L21 Rh₂HfAl by r2SCAN meta-GGA -> E_f -1.09 eV per atom
ZrSiAs (space group P4/nmm) by r2SCAN meta-GGA -> E_f -0.82 eV per atom
BaMg₂Ga₂N₄ (space group P4/m, no. 83) by r2SCAN meta-GGA -> E_f -0.80 eV per atom
Ga₂AlN₃ (space group Pmn2₁, no. 31) by HSE06 hybrid DFT -> E_f -0.86 eV per atom
LuPdPb (space group P-62m) by DFT (PBE) -> E_f -0.65 eV per atom
calcium fluoroberyllate (space group I4₁/amd, no. 141) by r2SCAN+rVV10 -> E_f -3.94 eV per atom
NbTc2Ge (space group Cmcm) by r2SCAN meta-GGA -> E_f -0.33 eV per atom
BaPd₂Ge₂ (space group I4/mmm, no. 139) by DFT (PBEsol) -> E_f -0.69 eV per atom
NbAs2S2 (space group P-3m1) by r2SCAN+D3 -> E_f -0.69 eV per atom
LiInSi₂As₄ (space group I-4, no. 82) by r2SCAN+rVV10 -> E_f -0.31 eV per atom
CaLaAgCd (space group P4mm, no. 99) by r2SCAN meta-GGA -> E_f -0.32 eV per atom
MoB2O6 (space group Cm) by r2SCAN+rVV10 -> E_f -2.30 eV per atom
Zr₂InC MAX phase by r2SCAN meta-GGA -> E_f -0.83 eV per atom
Rb₃Ca₂Cl₇ (space group I4/mmm, no. 139) by r2SCAN+rVV10 -> E_f -2.57 eV per atom
LiSrP (space group P4/nmm, no. 129) by r2SCAN meta-GGA -> E_f -1.15 eV per atom
Sm₂InGe₂ (space group P4/mbm, no. 127) by r2SCAN meta-GGA -> E_f -0.85 eV per atom
SbOI (space group Cmce) by vdW-DF3-opt2 -> E_f -0.94 eV per atom
HfZrCu (space group P4/nmm, no. 129) by r2SCAN meta-GGA -> E_f -0.14 eV per atom
YBH (space group Cmcm, no. 63) by r2SCAN+rVV10 -> E_f -0.68 eV per atom
CuCd2I5 (space group P21/m) by r2SCAN+rVV10 -> E_f -0.57 eV per atom
IrCuSnSb (space group P3m1, no. 156) by r2SCAN meta-GGA -> E_f -0.16 eV per atom
ordered Cs₀.₇₅Rb₀.₂₅O (space group C2, no. 5) by r2SCAN+rVV10 -> E_f -1.20 eV per atom
ThSn₂O₄ (space group I4/mmm, no. 139) by HSE06 hybrid DFT -> E_f -2.38 eV per atom
Mg2PbP2 (space group P-3m1) by r2SCAN meta-GGA -> E_f -0.53 eV per atom